{"compound": "TiTaC2", "space_group": "I41/amd", "method": "DFT (r2SCAN)", "total magnetic moment per atom [Bohr magnetons per atom]": 0.00}
{"compound": "LiMn2AsO6", "space_group": "P1", "method": "r2SCAN+U", "total magnetic moment per atom [Bohr magnetons per atom]": 0.00}
{"compound": "lithium thallium copper sulfide (LiTl2CuS2)", "space_group": "#115", "method": "DFT (r2SCAN)", "total magnetic moment per atom [Bohr magnetons per atom]": 0.00}
{"compound": "intermetallic Fe2RuAl6", "space_group": "#21", "method": "DFT (r2SCAN)", "calculated density [g/cc]": 5.19, "energy above the convex hull of competing phases [meV atom⁻¹]": 66, "E_coh [eV atom⁻¹]": 4.49, "electronic density of states at the Fermi level N(EF) [per eV per atom]": 0.15}